Within PBEsol, mode I cleavage on (111) in Co (cobalt metal) (Fm-3m) (fracture between adjacent planes of atoms initially 2.00 Å apart) is found to have a largest atomic magnetic moment (at a rigid opening of 1.05 Å) of 1.78 μB, a largest atomic magnetic moment (at a rigid opening of 1.4 Å) of 1.78 μB, a largest atomic magnetic moment (at a rigid opening of 1.9 Å) of 1.77 μB, a largest atomic magnetic moment (at a rigid opening of 2.6 Å) of 1.77 μB, a largest atomic magnetic moment (at a rigid opening of 3.6 Å) of 1.76 μB and a largest atomic magnetic moment (rigidly separated, far apart) of 1.76 μB.

An O atom (neighbours In at 2.05 Å (which has 4 O), In at 2.07 Å (5 O), In at 2.08 Å (5 O)) in In2O3 (amorphous) (quenched, defect-free, sample ID 2, 1 eV broadening applied, energy calibrant: measured ZnO peak) was studied in r2SCAN with a full core hole (remark: such values missed their lab check; a learned potential made the glass), where its onset of the O K-edge absorption (where the cross-section reaches 0.25 Mb) equals 531.43 eV, its centroid of the O K-edge absorption (over 528 to 548 eV) equals 538.29 eV, its peak energy of the O K-edge absorption (1st of 4 peaks) equals 534.0 eV, its peak energy of the O K-edge absorption (2nd of 4 peaks) equals 537.4 eV, its peak energy of the O K-edge absorption (3rd of 4 peaks) equals 539.4 eV and its peak energy of the O K-edge absorption (4th of 4 peaks) equals 546.2 eV.

Within ωB97M-V//PBE0-D3(BJ), gaseous Mn(Me-amd)2 (Me-amd: N,N'-dimethylacetamidinato) is found to have a ground-state spin multiplicity of 6.

The ligand transfer Cl* + Sn(acac)2 → acac* + SnCl(acac), which hands acac to a top Hf atom (originally bonded to 4 O and 3 Cl) on chlorinated monoclinic HfO2(-111), with 9.2 Cl per nm² (1.31 nm² cell) was studied in r2SCAN+rVV10 (remark: not checked against measurements; includes the strain of a crowded layer), where its adsorption energy before reaction (negative if bound) equals -0.69 eV.

gaseous CFClBr (name: bromochlorofluoromethyl radical) was studied in PBE0-D3(BJ)//ωB97X-D3(BJ), where its adiabatic ionization energy equals 8.12 eV.

the gas-phase reaction NbF4Br → NbF4 + Br was studied in a collision-limit estimate on CCSD(T)//PBE0-D3(BJ) (remark: not checked against measurements), where its log10 of an upper bound on the high-pressure rate constant in s⁻¹ (200 °C) equals -14.3, its log10 of an upper bound on the high-pressure rate constant in s⁻¹ (300 °C) equals -8.9 and its log10 of an upper bound on the high-pressure rate constant in s⁻¹ (400 °C) equals -5.0.

Within harmonic transition-state theory on rev-vdW-DF2, SiHF2* -> SiHF* + F* on PtSi(011) with Si termination, in the b < a < c setting (remark: this method missed its lab check on barriers) is found to have a log10 of the forward rate constant in s⁻¹ (200 °C) of 6.3, a log10 of the forward rate constant in s⁻¹ (300 °C) of 7.4, a log10 of the forward rate constant in s⁻¹ (400 °C) of 8.1 and a log10 of the backward rate constant in s⁻¹ (300 °C, per site at unit coverages) of 6.0.

Within RPBE//rev-vdW-DF2, the surface reaction Mo(cyclo[CCHCHCHCHCH])_ads → Mo_ads + cyclo[CCHCHCHCHCH]_ads on Mo(321) (remark: the barrier may be far too high, as the path may not begin at the reactant's lowest pose) is found to have an activation barrier from the adsorbed reactant of 1.55 eV.

Within r2SCAN+rVV10, SiMe2(NMe2)2 adsorbed on bare α-Al2O3(0001) (coverage 0.73 per nm², reacted: split into SiC4H12N (on Al and O) and C2H6N (on Al), 1 Si-N bond opened) (remark: not checked against measurements; other products may be lower) is found to have a reactive adsorption energy from the gas (negative if exothermic) of -2.62 eV.

the unimolecular decomposition of SbBr2(g) to SbBr(g) and Br(g) was studied in r2SCAN-D4//ωB97X-D3(BJ) (remark: not checked against measurements), where its bond dissociation energy at 0 K equals 2.75 eV.

Within HSE06 ΔSCF, an N atom (bonded to 1 H at 1.01 Å and 2 Si at 1.71 to 1.75 Å; 5.1 Å from the defect's centre; 2.9 Å into the amorphous Si3N4 from the interface) at an N vacancy (charge 0; spin moment 1 μB; 5.8 Å into the amorphous Si3N4 from the interface) in a stack of SiO2 film on Si3N4 (remark: atoms' shifts narrowly missed their lab check; one small model of the interface; the mean of any spin-split line; atoms move off their sites) is found to have a core-level N 1s binding-energy shift (relative to the same atom without the defect) of 0.12 eV.

The reaction Hf(NEtMe)4 → Hf(NEtMe)3* + NEtMe* (Hf(NEtMe)4 = tetrakis(ethylmethylamido)hafnium) at a full inhibitor layer of butanal (bound by butanal → C4H7O* + ½ H2; 3.8 per nm²) on clean Ru(0001) (at a gas pressure of 10 Pa, in a 1.57 nm² simulation cell) was studied in transition-state theory on r2SCAN+rVV10 (remark: not checked against measurements; from a constrained structure, not a true saddle; the final products' energy is unknown; the inhibitors move aside, over an unknown barrier; with estimated vibrations), where its log10 of the net rate per site in s⁻¹, ignoring competing reactions (150 °C) equals -25.4, its log10 of the net rate per site in s⁻¹, ignoring competing reactions (250 °C) equals -21.9 and its log10 of the net rate per site in s⁻¹, ignoring competing reactions (350 °C) equals -19.5.